First-principles data

cubic Ge13 Os4 Y3 (Pm-3n) was studied in DFT (r2SCAN), where its yttrium electric field gradient (Vzz) equals 9.67 ×10²¹ V/m² and its yttrium electric field gradient (EFG) asymmetry parameter equals 0.00.
Within DFT (r2SCAN), monoclinic Au1 Mg3 Sr1 (P21/m) is found to have a strontium electric field gradient (Vzz) of -3.46 ×10²¹ V/m², a strontium electric field gradient (EFG) asymmetry parameter of 0.47, an absolute value of eQV_zz/h at the strontium nucleus of 25.5 MHz and a highest nuclear quadrupole resonance frequency of strontium of 4.17 MHz.